Computed values

oxygen adsorbed on a single atomic layer of molybdenum on tungsten (110) after a dose of 30 langmuir of O2 at 200 kelvin / the mean of r2SCAN and BEEF-vdW / adsorption energy of the last-adsorbed oxygen atoms: -3.26 eV / ⟨E_ads(O)⟩: -3.83 eV
oxygen adsorbed on a single atomic layer of platinum on ruthenium (0001) after a dose of 30 langmuir of O2 at 200 kelvin / BEEF-vdW (VASP) / adsorption energy of the last-adsorbed oxygen atoms: -0.30 eV / ⟨E_ads(O)⟩: -0.25 eV
atomic oxygen on the Ni(111) surface following a 3 L O2 exposure at 300 K / BEEF-vdW (VASP) / adsorption energy of the last-adsorbed oxygen atoms: -2.17 eV / ⟨E_ads(O)⟩: -2.19 eV
oxygen on a monolayer of Rh on Pt(111), after 30 L of O2 at 400 K / BEEF-vdW (VASP) / adsorption energy of the last-adsorbed oxygen atoms: -1.44 eV / ⟨E_ads(O)⟩: -2.03 eV
atomic oxygen on the V(110) surface following a 200 L O2 exposure at 400 K / BEEF-vdW (VASP) / adsorption energy of the last-adsorbed oxygen atoms: -2.25 eV / ⟨E_ads(O)⟩: -4.05 eV
atomic oxygen on the Os(0001) surface following a 100 L O2 exposure at 300 K / r2SCAN (VASP) / adsorption energy of the last-adsorbed oxygen atoms: -1.89 eV / ⟨E_ads(O)⟩: -2.34 eV
oxygen on a monolayer of Ru on Re(0001), after 3 L of O2 at 300 K / the mean of r2SCAN and BEEF-vdW (remark: a saddle wasn't confirmed) / adsorption energy of the last-adsorbed oxygen atoms: -2.24 eV / ⟨E_ads(O)⟩: -2.56 eV
oxygen on Pd(111), after 1 L of O2 at 700 K / the mean of r2SCAN and BEEF-vdW / adsorption energy of the last-adsorbed oxygen atoms: -1.41 eV / ⟨E_ads(O)⟩: -1.42 eV
atomic oxygen on the Ru(0001) surface following a 1.38 L O2 exposure at 350 K / BEEF-vdW (VASP) / adsorption energy of the last-adsorbed oxygen atoms: -2.12 eV / ⟨E_ads(O)⟩: -2.63 eV
oxygen adsorbed on a single atomic layer of rhodium on ruthenium (0001) after a dose of 30 langmuir of O2 at 200 kelvin / the mean of r2SCAN and BEEF-vdW / adsorption energy of the last-adsorbed oxygen atoms: -1.68 eV / ⟨E_ads(O)⟩: -1.75 eV
oxygen on Nb(110), after 300 L of O2 at 600 K / PET-MAD (a learned potential) / adsorption energy of the last-adsorbed oxygen atoms: -4.93 eV / ⟨E_ads(O)⟩: -5.46 eV
atomic oxygen on the Rh(111) surface following a 4.9 L O2 exposure at 450 K / BEEF-vdW (VASP) / adsorption energy of the last-adsorbed oxygen atoms: -1.69 eV / ⟨E_ads(O)⟩: -1.70 eV